First-principles data

Within r2SCAN+rVV10, Cs2PdBr4 (space group P42/mnm) is found to have a ρ of 4.10 g cm⁻³, a signed distance to the hull of all other phases (positive above) of 26 meV/atom and an energy of cohesion of 3.06 eV/atom.

U2Ru3Pt3 (space group Pmmm) was studied in r2SCAN meta-GGA, where its max. atomic moment equals 0.91 Bohr magnetons, its saturation magnetic polarisation J$_{s}$ equals 0.01 T and its modulus of the electron spin polarization P(E$_{F}$) equals 30 %.

Ba$_{3}$TiS$_{5}$ (space group I4/mcm) was studied in an optimally tuned hybrid (PBE-based), where its optimally tuned short-range exact-exchange fraction equals 31.3 % and its Wannier function spread (tuning orbital) equals 2.76 Å².

SrCN$_{2}$ (space group I4/mcm) was studied in HSEsol, where its theoretical VBM–CBM gap equals 4.2 eV.